compound & space group & case & functional & remark & result \\
\hline
AlN & - & phosphorus interstitial, charge +5, no free-carrier scattering, 1e20 defects/cm³ & r2SCAN + T-matrix and Boltzmann transport & this method missed its lab check on dopants that give free carriers; the defect's scattering is probably a little low; its structure depends on the supercell's size & mean phonon relaxation rate due to defect scattering at 2 THz 1.4 ns⁻¹; mean phonon relaxation rate due to defect scattering at 3 THz 9.2 ns⁻¹; mean phonon relaxation rate due to defect scattering at 4 THz 40 ns⁻¹; mean phonon relaxation rate due to defect scattering at 6 THz 220 ns⁻¹; mean phonon relaxation rate due to defect scattering at 8 THz 270 ns⁻¹; mean phonon relaxation rate due to defect scattering at 12 THz 370 ns⁻¹ \\
ZnInGaO$_4$ & #160 & silver on the indium site, ordered model, neutral, 2 unpaired electrons, 1e20 defects/cm³ & HSE06 (partly with r2SCAN force constants) + T-matrix and Boltzmann transport & the same calculation in r2SCAN missed its lab check; leaves out scattering by the defect's spin or reorientation; the change in the bonds probably reaches beyond the atoms calculated; the real, disordered material conducts heat much less well & mean phonon relaxation rate due to defect scattering at 0.5 THz 0.0099 ns⁻¹; mean phonon relaxation rate due to defect scattering at 1 THz 0.16 ns⁻¹; mean phonon relaxation rate due to defect scattering at 1.5 THz 0.97 ns⁻¹; mean phonon relaxation rate due to defect scattering at 2 THz 2.4 ns⁻¹; mean phonon relaxation rate due to defect scattering at 3 THz 56 ns⁻¹; mean phonon relaxation rate due to defect scattering at 4 THz 11 ns⁻¹ \\